At the r2SCAN+rVV10 level, TlBa₆Ru₂Nb₃O₁₈ (P3̄m1, trigonal) shows a V/N of 15 Å^3/atom.

At the DFT-r2SCAN level, a (110)-oriented surface of Ba₂CBi (I4̄2d, tetragonal) shows a r2SCAN molecular adsorption energy of NH₃ of -0.88 eV.